How well do first-principles methods describe Cu2Cd (P63/mmc)?

Lattice constant a
- expt.: 5 Å (MgNi2 type)
- calculated, DFT-PBEsol: 4.969 Å

Lattice constant c
- expt.: 16.17 Å (MgNi2 type)
- expt.: 16.21 Å (MgNi2 type (C36))
- calculated, DFT-PBEsol: 15.86 Å